Computed values

* GdYBi$_{22}$As$_8$Te$_{24}$ (space group P1, triclinic): r2SCAN+rVV10 ρ 7.60 g/cc, decomposition energy ΔE$_d$ (compound minus competing phases) 89 meV per atom, cohesive energy of the solid 2.91 eV atom⁻¹
* CuZn$_7$Al$_7$GeP$_8$S$_8$ (space group Cm, monoclinic): DFT-HSE06 V/N 20.1 Å³/atom
* Rb$_4$Ba$_4$TiNb$_2$WO$_{15}$(O$_2$) (space group P1, triclinic): DFT-r2SCAN modulus of rigidity 24 GPa, Young's modulus 61 GPa
* CaScS2 (space group R-3m): DFT-r2SCAN V/N 19.9 Å³/atom
* HgIn2SnP4 (space group I-42m): r2SCAN+rVV10 heat of formation -0.18 eV atom⁻¹
* Al$_3$AsSe$_3$ (space group Cmc2$_1$, orthorhombic): DFT-HSE06 calculated E$_g$ (direct) 2.61 eV, calculated electronic band gap E$_g$ with SOC included 2.55 eV
* W6Fe6C (space group Fd-3m), (100) surface: DFT-r2SCAN specific surface energy 2.84 J/m²
* CoHf(BO$_3$)$_2$ (space group R-3, rhombohedral): r2SCAN+U modulus of rigidity 79 GPa, Young's modulus 204 GPa
* manganese aluminum silicide MnAlSi (space group C2/c, monoclinic): DFT-r2SCAN heat of formation -0.20 eV atom⁻¹
* potassium protactinium iridium silicide K$_5$Pa$_4$Ir$_{12}$Si$_{12}$ (space group Cmmm, orthorhombic): r2SCAN+rVV10 ρ 8.16 g/cc, decomposition energy ΔE$_d$ (compound minus competing phases) 53 meV per atom, cohesive energy of the solid 6.26 eV atom⁻¹, Fermi-level density of states 0.52 per eV per atom
* MgAl$_2$TeSe$_3$(11-1) slab (space group Cm, monoclinic), against: water: band alignment (HSE06, as a correction to r2SCAN+rVV10) HSE06 limiting driving force for water splitting at pH 7 on the most stable surface 0.09 eV
* Mg3Mn2Ti5N10 (space group Cm): DFT-r2SCAN ρ 4.88 g/cc, decomposition energy ΔE$_d$ (compound minus competing phases) 13 meV per atom, cohesive energy of the solid 5.58 eV atom⁻¹, Fermi-level density of states 0.19 per eV per atom